First-principles data

## Sc2TiSnN (P4/mmm), oxygen-on-nitrogen substitution, 1 in 6
hybrid DFT (HSE06) results
density of states within about 0.4 eV of the Fermi level: 0.641 states/eV per atom

## TaNb5C3 (R3), neutral Ta interstitial, 36-atom cell
DFT (r2SCAN) results
remark: doubtful: the average over energy may be far from the value at the Fermi level itself, and can even change the other way
density of states within about 0.4 eV of the Fermi level: 0.398 states/eV per atom

## SnSb11 (P3m1)
DFT (LDA) results
density of states within about 0.4 eV of the Fermi level: 0.270 states/eV per atom

## Zr3TaCr8 (Cm), molybdenum-on-zirconium substitution (next to 12 Cr, 3 Ta and 1 Zr), 1 in 9
r2SCAN+rVV10 results
density of states within about 0.4 eV of the Fermi level: 0.693 states/eV per atom